First-principles data

Crystal, Case, Theory, Remark, Difference in gas-referenced transition-state energy between the covered and clean surfaces (covered − clean) [eV]
the reaction HI* → H* + I* on Ru(0001) precovered with 6.9 CH3 per nm², 1.02 nm² cell, RPBE//rev-vdW-DF2, the saddle has no imaginary mode on a rigid slab; the clean surface's value is doubtful; the saddle is mainly another motion than the bond's breaking; it binds differently on the clean surface, 0.97
the reaction MoCp2Cl2* → Mo(cyclo[CCHCHCHCH])CpCl2* + H* on Mo(110) precovered with 9.1 NH per nm², 1.75 nm² cell, r2SCAN+rVV10//rev-vdW-DF2, "the same calculation in rev-vdW-DF2 missed its lab check on clean surfaces' barriers; the layer has a lower arrangement that the search missed; the layer rearranges into a higher form than its reference, and a lower one may exist; the barrier may be too low, as DFT didn't follow the whole path; it binds differently on the clean surface", 1.24